Computed values

compound & symmetry & theory & density of states within about 0.2 eV of the Fermi energy [states/eV per atom] & mean carrier speed at the Fermi energy [10⁵ m/s] & spin polarisation of the electronic states near the Fermi level [%] & maximum local spin moment [μ_B] \\
\hline
PdNi2Ga & P4/mmm & DFT (LDA) & 1.024 & 2.407 & -32.39 & 0.306 \\